DFT results

Q: What does DFT-HSE06 give for O-site N with added H close to the a-SiO2/a-InGaZnO4 interface (1.3 Å from interface 1 on the amorphous InGaZnO4 side) (remark: one site in one model; includes a wider rearrangement of the stack; the passivant doesn't stay bonded at the defect; its depth differs with its charge; not checked against measurements)?
A: The dissociation energy for release of a free H atom, defect charge q = +2 in both initial and final states is 4.17 eV.

Q: What does DFT-r2SCAN give for an O vacancy with added H near the interface of SiO2 on the polar faces of 4H-SiC (model 3) (0.8 Å into the amorphous SiO2 from interface 1, the Si face, (0001), of 4H-SiC against SiO2) (remark: one site in one model; its depth differs with its charge; not checked against measurements)?
A: The dissociation energy for release of a free H atom, defect charge q = 0 in both initial and final states is 1.51 eV and the Eb vs. free H atom (EF = Ec of 4H-SiC, > 0 if bound) is 1.64 eV.